Computed values

SrN₃I [P2₁/m]; r2SCAN; mean distance between the iodine site and the 16 closest atoms: 3.610 Å